First-principles data

compound & theory & result \\
\hline
MoHCp2 adsorbed on Si-terminated tetragonal MoSi2(112) & rev-vdW-DF2 & shortest bond from adsorbate Mo to surface Si 2.47 Å; shortest bond from adsorbate Mo to surface Mo 3.20 Å; shortest bond from adsorbate C to surface Si 2.00 Å; shortest bond from adsorbate H to surface Si 1.72 Å; longest Mo-C bond length within the adsorbate 2.52 Å; longest C-C bond length within the adsorbate 1.49 Å \\
MoI2 adsorbed on Si-terminated Mo5Si3(110) & rev-vdW-DF2 & shortest bond from adsorbate Mo to surface Si 2.38 Å; shortest bond from adsorbate Mo to surface Mo 2.83 Å; shortest bond from adsorbate I to surface Mo 2.81 Å; Mo-I bond length within the adsorbate 2.83 Å \\